Zn2NiHf (space group F-43m) by PBEsol+DMFT => largest lasting moment of a d shell in the paramagnet 0.064 μB, largest instantaneous moment of a d shell 0.999 μB, mass enhancement of the quasiparticles 1.128
Pb2SnSiO8 (space group Immm) by r2SCAN => formation energy -1.54 eV/atom